{"formula": "gamma-MoC", "sg": "P-6m2", "case": "under biaxial strain of +0.75% in the (0001) plane", "xc": "DFT-r2SCAN", "relative change in the (0001) interplanar spacing [%]": -0.288}